Computed values

crystal	system	functional	remark	core-level Hf 4f7/2 binding-energy shift (relative to the substrate's own line) [eV]
bare monoclinic-phase HfO2 (-111) substrate	surface Hf atom (bonded to 6 O, and to N of the adsorbate; 0.8 Å below the adsorbate-free surface's top heavy atom; one of 2 alike) beside intact adsorbed Zr(NMe2)4, adsorbed at a surface density of 0.76 × 10¹⁴ per cm²	PBEsol ΔSCF on r²SCAN+rVV10 geometries	its lab check passed, but had no case like this; less sure for a transition metal in a compound	-0.22